Simulation summary

Q: What does HSE06 hybrid DFT give for an isolated sheet of ordered MoSe$_{0.5}$Te$_{1.5}$ (P2/m, No. 10) (2-layer)?
A: The electron affinity (EA) is 3.97 eV.

Task: estimate the HISS result for a (010) slab of MgMnBi$_2$S$_4$Br$_2$ (C2/m, No. 12) (7.8 Å thick) (remark: not the ground state).
Answer: ionization energy 6.71 eV

Q: What does HSE06 hybrid DFT give for CaPt$_3$Si (I4mm, No. 107)?
A: The formation energy per atom is -1.05 eV/atom.

Task: estimate the PET-MAD-S 1.6 (machine-learned potential) result for ordered Ba$_{0.75}$Ca$_{0.25}$Te (Cmmm, No. 65).
Answer: mean atomic volume 40.8 A^3/atom

Task: estimate the r2SCAN meta-GGA result for a (110) slab of AuCu$_8$ (I4/mmm, No. 139) (10.9 Å thick).
Answer: work function 4.49 eV

Q: What does DFT (PBEsol) give for a (110) slab of Rh$_2$CuAl (Fm-3m, No. 225) (10.4 Å thick)?
A: The work function is 4.98 eV.

Q: What does sX-LDA give for an isolated sheet of CuAsO$_2$ (P-1, No. 2) (1L)?
A: The computed min. direct gap is 3.397 eV.

Q: What does DFT-LDA give for Ni$_2$SnS$_4$ (Fd-3m, No. 227)?
A: The formation energy per atom is -0.45 eV/atom.

Task: estimate the r2SCAN meta-GGA result for a (001) slab of CsO$_3$ (P2$_1$/c, No. 14) (7.7 Å thick).
Answer: electron affinity (EA) 3.42 eV

Task: estimate the r2SCAN meta-GGA result for HfVMnSi2 (C2/m).
Answer: bulk modulus 154 GPa

Q: What does DFT-LDA give for a (100) slab of Ni$_4$ZnAl (C2/m, No. 12) (3.8 Å thick)?
A: The work function is 4.54 eV.

Task: estimate the HSE06 hybrid DFT result for a (010) slab of FeCo$_5$Al$_6$ (Cmmm, No. 65) (6.0 Å thick) (remark: doubtful).
Answer: work function 4.67 eV

Task: estimate the HSE06 hybrid DFT result for a (11-20) slab of TiSi$_2$C$_3$ (P3m1, No. 156) (6.3 Å thick).
Answer: computed E$_{gap}$ 1.50 eV

Q: What does r²SCAN+rVV10 give for Lu2PbCl2 (R-3m)?
A: The mean atomic volume is 27.1 A^3/atom.

Task: estimate the r²SCAN+SOC result for a neutral Ga vacancy (5-fold site) in La2Pt4ZnGa3 (P-4m2) (30-atom cell).
Answer: N(E) within ~0.4 eV of E$_F$ 0.588 states/eV per atom

Q: What does r2SCAN meta-GGA give for the (11-20) surface of CdInSbS (R3m) (4.4 Å film)?
A: The average distance from each atom to its closest neighbor is 2.560 Å, the film thickness (nucleus to nucleus) is 3.299 Å and the smallest interatomic separation is 2.487 Å.